DFT results

[r²SCAN] O on N's site with added H near the interface of Si3N4 on the polar faces of Al0.25Ga0.75N, depth 4.1 Å in Al0.25Ga0.75N from interface 1 between metal-polar (0001) Al0.25Ga0.75N and Si3N4 (remark: one site in one model; the passivant doesn't stay bonded at the defect; this method missed its lab check): Ga-H bond length (charge state 0) = 1.523 Å, harmonic Ga-H stretch wavenumber (charge state 0) = 2189 cm-1, anharmonic Ga-H stretch wavenumber (charge state 0) = 2169 cm-1, harmonic Ga-D stretch wavenumber (charge state 0) = 1559 cm-1, anharmonic Ga-D stretch wavenumber (charge state 0) = 1549 cm-1